DFT results

Within DFT-r2SCAN, a free-standing 0.67 nm thick (110) film of Rh in Fm-3m (5 atomic layers, with 9.8 H atoms/nm² adsorbed in an ordered layer on the top face) (remark: magnetic here, unlike the bulk, perhaps spuriously) is found to have a relaxed interlayer spacing (layers 1 and 2 from the top) of 1.229 Å, a relaxed interlayer spacing (layers 2 and 3 from the top) of 1.364 Å and a relaxed interlayer spacing (layers 3 and 4 from the top) of 1.412 Å.
Shear displacement of 1/6[11-2] across the (111) slip plane in cadmium(II) telluride in F-43m, No. 216 (glide-set plane, n-type with a carrier density of 2×10²⁰ cm^-3) was studied in PBEsol on r2SCAN geometries (remark: not checked against measurements), where its unstable stacking fault energy (relaxed only along the normal) equals 541 mJ/m² and its fault energy after the whole slip (relaxed only along the normal) equals 13.6 mJ/m².
the 180° domain wall on (11-20) in wurtzite AlN (the armchair inversion boundary, at -4% biaxial strain across the polar axis) was studied in DFT-PBEsol (remark: not checked against measurements), where its wall energy equals 357.9 mJ/m², its barrier for the whole wall to move one step equals 428.5 mJ/m² and its change in polarization across the wall equals 308.6 μC/cm².
Within rev-vdW-DF2, BHCl2 adsorbed on Mo(111) is found to have a zero-point energy change on adsorption of -0.01 eV, a net Bader charge on the adsorbate of -0.90 e, a work function change on adsorption (one adsorbate per 1.2 nm²) of 0.17 eV and a highest harmonic wavenumber of the adsorbate of 2019 cm-1.
a shorted capacitor of tetragonal (P4mm) PbTiO3 (001) between Pt(001) electrodes (25 cation planes thick, ending in PbO, fcc Pt strained to fit the film, abrupt single-domain model) was studied in TASK on r2SCAN+rVV10 geometries (remark: the same calculation in r2SCAN+rVV10 missed its lab check; includes any change in the interface's bonding), where its change in the electron barrier on polarization switching (pointing away from the electrode minus toward it) equals 0.45 eV.
Within r2SCAN with a full core hole, an O atom (neighbours Ga at 1.89 Å (which has 4 O), Zn at 1.98 Å (4 O), Zn at 2.01 Å (4 O), Zn at 2.03 Å (5 O)) in amorphous In-Ga-Zn oxide (In:Ga:Zn = 4:2:3) (defect-free, quenched sample 2, 1 eV broadening, energy scale calibrated to ZnO's measured peak) (remark: such values missed their lab check; a learned potential made the glass) is found to have an onset of the O K-edge absorption (where the cross-section reaches 0.25 Mb) of 532.50 eV, a centroid of the O K-edge absorption (over 528 to 548 eV) of 538.56 eV, a peak energy of the O K-edge absorption (1st of 2 peaks) of 534.8 eV and a peak energy of the O K-edge absorption (2nd of 2 peaks) of 538.0 eV.
the gas-phase dissociation LaCl2(NMe2) → LaCl(NMe2) + Cl was studied in r2SCAN-D4//ωB97X-D3(BJ) (remark: not checked against measurements), where its bond dissociation energy at 0 K equals 5.32 eV.
Within LAK on r2SCAN geometries, an O atom (bonded to 3 In and 1 Zn at 2.05 to 2.35 Å) in amorphous indium zinc oxide with an atomic In:Zn ratio of 5:1 (sample 1, generated by quenching, no defect introduced) (remark: such values missed their lab check; a learned potential made the glass; the sign means little, as η is near 1) is found to have a quadrupole coupling C_Q of ¹⁷O of 3.28 MHz.
Within ωB97X-D3(BJ), gaseous Hf(MeCp)Me(OMe) (name: methoxo(methyl)(methylcyclopentadienyl)hafnium) is found to have a shortest Hf-C distance (center to ligand) of 2.250 Å, a longest Hf-C distance (center to ligand) of 2.553 Å, a Hf-O distance of 1.926 Å, a C-Hf-MeCp angle of 113 degrees, a C-Hf-O angle of 111 degrees and a MeCp-Hf-O angle of 136 degrees.
Within r2SCAN+rVV10, a surface O atom (bonded to Si, and to Ta of the adsorbate; 0.9 Å below the adsorbate-free surface's top heavy atom) beside intact adsorbed TaCl5 on dried amorphous SiO2, with strained, exposed Si and 1.4 free OH per nm² (coverage 0.69 per nm²) (remark: one small patch, and a learned potential made the glass; the surface is metastable, as it has a lower form; at best metastable, as a reacted form is lower; a bond of the surface opens) is found to have a bond length O-Si of 1.60 Å and a bond length O-Ta (to the adsorbate) of 1.97 Å.
Within LAK on r2SCAN geometries, a Zn atom (bonded to 4 O; 4.00 Å from the defect) at interstitial H (charge -1; as H on metal; nearest metals Zn at 1.7 Å, In at 1.9 Å, Zn at 2.3 Å, In at 2.7 Å and In at 3.3 Å) in amorphous phase of In-Ga-Zn-O with 3:1:1 cation stoichiometry (remark: such values missed their lab check; a learned potential made the glass; usually not the lowest form at this charge; includes a lasting rearrangement of the glass) is found to have a quadrupole coupling C_Q of ⁶⁷Zn of 13.4 MHz.
Within ωB97M-V/SMD//B3LYP-D4, the intermediate in the aqueous oxidation of the Si-Si bond of Si(SiH3)(NH2)(OH)-SiH3 (a cluster model of silicon with nitrogen) by HO2⁻ (3 further explicit waters, etchant at 1 mol/L, multistep oxidation; at this point: adduct) is found to have a Si-Si Wiberg bond order (bond to the leaving group) of 0.87, an intrinsic atomic orbital charge on the central Si of 1.06 e and an intrinsic atomic orbital charge on the leaving Si of 0.28 e.